tetragonal ZnF2(110) contacted by CsCl-type HoRh(110)
functional: r²SCAN+rVV10 with HSE06 band edges
remark: this method failed a lab check: a barrier's change between two metals on one substrate; 4f levels left out
electron barrier: 0.928 eV
hole barrier: 5.23 eV

Ti2WCo (P4/mmm)
functional: DFT (r2SCAN)
density: 9.60 g/cm³
energy above competing phases: 79 meV/atom
cohesive energy: 5.67 eV/atom
states at Fermi level: 0.67 per eV per atom

hexagonal AlN(10-10) contacted by rhombohedral Pt3Te4(0001)
functional: r²SCAN+rVV10 with HSE06 band edges
remark: this method failed a lab check: a barrier's change between two metals on one substrate
electron barrier: 3.62 eV
hole barrier: 2.03 eV

tetragonal Ba3In2O6(001) covered by face-centered cubic Ag(100)
functional: r²SCAN+rVV10
remark: this method failed a lab check: work of separation
work of separation: 0.771 J/m²

TiO2(112) [I4_1/amd] covered by cubic CaO(100)
functional: r²SCAN+rVV10
work of separation: 0.387 J/m²
shortest distance across: 2.54 Å
interface dipole: -0.891 eV

cubic SrO(100) covered by orthorhombic YSi(001)
functional: r²SCAN+rVV10
remark: this method failed a lab check: work of separation
work of separation: 0.786 J/m²

anti-Ruddlesden-Popper Na4OI2(001) covered by tetragonal MgF2(100)
functional: r²SCAN+rVV10
work of separation: 0.437 J/m²
shortest distance across: 2.28 Å
interface dipole: 0.859 eV

Ti2Ta5V2Ge3C6 (P63/mmc)
functional: DFT (r2SCAN)
remark: the magnetic order is undecided
largest atomic moment: 0.39 μB
magnetisation: 0.04 T
size of the spin polarisation at Fermi level: 6 %
lead of parallel spins over the best other order: 1 meV per magnetic atom

rhombohedral ZnPtF6(11-20) covered by tetragonal MgF2(110), fit 3
functional: r²SCAN+rVV10
work of separation: 0.535 J/m²
shortest distance across: 1.93 Å
interface dipole: 0.318 eV

Zr5Te4 (zirconium telluride) (I4/m, #87), (210) facet
functional: DFT (r2SCAN)
work function: 3.51 eV

Hf3P (hafnium phosphide) (Cmcm, #63)
functional: DFT (r2SCAN)
net magnetic moment: 0.00 μB/atom

TiWB3 (titanium tungsten boride) (Cmcm, #63)
functional: DFT (r2SCAN)
shear modulus: 247 GPa
Young's modulus: 584 GPa